DFT results

Compound  Symmetry  System  Functional  Remark  Calculated band gap [eV]  expt.
(110)-oriented Cu4Si surface  I4/m, #87  11.9 Å thick film  LDA  -  0.0  -
TlInF3  I4/mmm  -  LDA  -  2.3  -
Li2S4TaV  Amm2, #38  -  HSE06  -  0.3  -
Zr3PdZn2  P4/mmm  (101) surface, 12.5 Å film  HISS  -  0.0  -
CrCo  Pmma  -  LDA  -  0.0  -
In2AlP3  Cm  (010) surface, 18.3 Å film  HSE12  -  2.0  -
(010)-oriented calcium metaniobate surface  C2/m, #12  5.7 Å thick film  PBEsol  -  3.4  -
(100)-oriented GaIr2SiY surface  P4/nmm, #129  10.2 Å thick film  HSE12s  -  0.0  -
ordered SnMoS2.5Se1.5  Cm, #8  two-dimensional structure, 1 layer thick  HSE06+D3  -  1.0  -
(110)-oriented strontium hexafluorogermanate surface  Fm-3m, #225  5.9 Å thick film  HSE06  -  7.6  -
zinc-blende aluminum arsenide  -  -  GW (G0W0 from PBE)  -  2.0  band gap = 2.15 eV (zincblende, 300 K, indirect, excitonic gap, photoluminescence)
ordered Hg0.5Zn0.5S  Pna2_1, #33  -  HISS  -  2.2  -
Ta2SnTe6  C2/m  -  optB86b-vdW  -  0.0  -
BaPdAlSi2  I-4m2  -  r2SCAN  -  0.0  -
(110)-oriented HfSi2Ta3 surface  Fmm2, #42  4.4 Å thick film  AM05  -  0.0  -
Fe4Ni5  -  slab model of the (100) surface, ~11 Å slab cut parallel to {110} of the cubic parent structure, with Co occupying the outermost Fe sites  PBEsol  -  0.0  -
ZrPdGe  Cmc21  -  HSE06  -  0.0  -
(10-10)-oriented AgBiCa surface  P6_3mc, #186  4.2 Å thick film  HSE06  -  0.9  -
(100)-oriented FeSbSe surface  P2_1/c, #14  11.3 Å thick film  r2SCAN+rVV10  doubtful: the gap is so narrow that the bands may be crossed or inverted  0.1  -
Au5Zn2  C2/c  -  HSE12  -  0.0  -
GaIn2Sr4  R-3m, #166  -  HSE06  -  0.0  -
(110)-oriented Fe3LaTa2 surface  P4/mmm, #123  8.6 Å thick film  optPBE-vdW  -  0.0  -
AsBaCdF  P4/nmm, #129  -  LDA  -  0.8  -
(100)-oriented BaBi2Zn2 surface  I4/mmm, #139  10.0 Å thick film  HSE06  -  0.0  -